Simulation summary

| Formula | System | Functional | Remark | Result |
|---|---|---|---|---|
| clean (110) surface of tungsten | reaction Mo(PhEt)2 → C16H19Mo* + H* (by C-H scission; Mo(PhEt)2 = bis(ethylbenzene)molybdenum) at a full inhibitor layer of trimethoxy(propyl)silane (bound by Si(nPr)(OMe)3 → SiC5H13O2* + CH2O* + ½ H2; 2.0 per nm²), less one molecule per cell,, 1.48 nm² cell, gas at 10 Pa | transition-state theory on r2SCAN+rVV10 | not checked against measurements; from a constrained structure, not a true saddle; the reference layer relaxed to a lower form; with estimated vibrations | log kb (base 10, backward reaction, s⁻¹) at 250 °C 7.2; log10 of the reactive sticking coefficient at 250 °C 0.0 |
| a-Al2O3 with 7.2 F/nm² | reaction F* + MoOCl4 → Cl* + MoOFCl3, 1.11 nm² cell, gas at 10 Pa | transition-state theory on optB88-vdW//r2SCAN+rVV10 | r2SCAN+rVV10 missed its lab check on sticking probabilities; a lower path may exist; one patch of a glass that a learned potential made; the slab has a lower form | log kb (base 10, backward reaction, s⁻¹) at 250 °C 11.1; log10 of the reactive sticking coefficient at 250 °C -3.8 |
| a-HfO2 (6.7 OH/nm²) | reaction [C6H5N]H* + Hf(NEtMe)4 → [C6H5N]Hf(NEtMe)3* + HNEtMe (Hf(NEtMe)4 = tetrakis(ethylmethylamido)hafnium) at a full inhibitor layer of aniline (bound by aniline + OH* → C6H6N* + H2O; 4.2 per nm²), less one molecule per cell,, 1.19 nm² cell, gas at 10 Pa | transition-state theory on optB88-vdW//r2SCAN+rVV10 | not checked against measurements; one patch of a glass that a learned potential made; with estimated vibrations | log kb (base 10, backward reaction, s⁻¹) at 250 °C 13.0; Arrhenius-form activation energy for release of the gaseous product from the surface at 250 °C 0.19 eV; log10 of the first-order rate constant for desorption of the gaseous product in s⁻¹ at 250 °C 11.1; log10 of the reactive sticking coefficient at 250 °C -7.1 |
| clean (0001) surface of ruthenium | reaction RuO4 → RuO3* + O* at a full inhibitor layer of trimethoxy(propyl)silane (bound by Si(nPr)(OMe)3 → SiC6H15O3* + ½ H2; 1.9 per nm²), 1.57 nm² cell, gas at 10 Pa | transition-state theory on optB88-vdW//r2SCAN+rVV10 | not checked against measurements; a structure isn't fully relaxed; from a constrained structure, not a true saddle; its electronic state is in doubt; with estimated vibrations | log kb (base 10, backward reaction, s⁻¹) at 250 °C 12.4; log10 of the reactive sticking coefficient at 250 °C 0.0 |
| clean (110) surface of molybdenum | reaction Mo(MeCp)(CO)2(NO) → O* + C8H7MoNO2* (Mo(MeCp)(CO)2(NO) = dicarbonyl(methylcyclopentadienyl)(nitrosyl)molybdenum) at a full inhibitor layer of acetic acid (bound by AcOH → C2H3O* + O* + ½ H2; 3.9 per nm²), less one molecule per cell,, 1.54 nm² cell, gas at 10 Pa | transition-state theory on r2SCAN+rVV10 | not checked against measurements; an unconfirmed saddle; with estimated vibrations | log kb (base 10, backward reaction, s⁻¹) at 250 °C -5.3; log10 of the reactive sticking coefficient at 250 °C 0.0 |
| amorphous Si3N4 with surface densities of 4.3 NH2 and 4.3 NH per nm² | reaction RuO4 → RuO4* (in which the surface's Si-N bond parts), 1.16 nm² cell, gas at 10 Pa | transition-state theory on optB88-vdW//r2SCAN+rVV10 | r2SCAN+rVV10 missed its lab check on sticking probabilities; an unconfirmed saddle; its edge-sharing tetrahedra may be unusually reactive; its electronic state is in doubt; one patch of a glass that a learned potential made; the slab has a lower form; with estimated vibrations | log kb (base 10, backward reaction, s⁻¹) at 250 °C -0.3 |
| bare TiN(100) | reaction [C5H7O2]* + TiCl4 → Cl* + [C5H7O2]TiCl3* at a full inhibitor layer of acetylacetone (enol) (bound by Hacac → C5H7O2* + ½ H2; 3.4 per nm²), 1.78 nm² cell, gas at 10 Pa | transition-state theory on r2SCAN+rVV10 | not checked against measurements; from a constrained structure, not a true saddle; in the adsorbed product the ligand only bridges to the surface; other bonds change too; the top may be a constrained point on the way into the layer; with estimated vibrations | log kb (base 10, backward reaction, s⁻¹) at 250 °C -0.6 |
| a-SiO2 (4.1 OH/nm²) | reaction O-H* + SiMe3(NEt2) → O-SiMe3* + HNEt2 (SiMe3(NEt2) = (diethylamino)trimethylsilane), 1.45 nm² cell, gas at 10 Pa | transition-state theory on rev-vdW-DF2//r2SCAN+rVV10 | this method missed its lab check on sticking probabilities; one patch of a glass that a learned potential made; the reference surface relaxed to a lower form; the slab has a lower form | log kb (base 10, backward reaction, s⁻¹) at 250 °C 1.9; log10 of the reactive sticking coefficient at 250 °C -3.1 |
| bare Cu(111) | reaction HfCp(NMe2)3 → C11H22HfN3* + H* (by C-H scission; HfCp(NMe2)3 = (cyclopentadienyl)tris(dimethylamido)hafnium) at a full inhibitor layer of 3-hexyne (bound by hexyne → C6H9* + ½ H2; 2.7 per nm²), 1.48 nm² cell, gas at 10 Pa | transition-state theory on r2SCAN+rVV10 | not checked against measurements; a product has no bond to the surface, and might desorb; an unconfirmed saddle; the inhibitors move aside, over an unknown barrier; with estimated vibrations | log kb (base 10, backward reaction, s⁻¹) at 250 °C 10.2 |
| bare C54-TiSi2(001) slab | reaction Mo(MeCp)(CO)2(NO) → O* + C8H7MoNO2* (Mo(MeCp)(CO)2(NO) = dicarbonyl(methylcyclopentadienyl)(nitrosyl)molybdenum), 1.57 nm² cell, gas at 10 Pa | transition-state theory on rev-vdW-DF2//r2SCAN+rVV10 | this method missed its lab check on sticking probabilities; other bonds change too; the slab has a lower form | log kb (base 10, backward reaction, s⁻¹) at 250 °C -12.7; log10 of the reactive sticking coefficient at 250 °C 0.0 |